We ran linear response in r²SCAN on YCoGa₃Ge in I4mm, no. 107 and found that its electron-phonon coupling λ in r2SCAN is 0.34.
We ran linear response in r²SCAN on TbPtIn5 in P4/mmm and found that its electron-phonon coupling λ in r2SCAN is 0.42.